Simulation summary

When TiMnPb₁₈O₂₂ in I4 is calculated with HSE06+D3, the calculated band-gap energy is 2.36 eV.